Computed values

According to r²SCAN, rock-salt TiC has a density of states within about 0.2 eV of the Fermi energy of 0.128 states/eV per atom.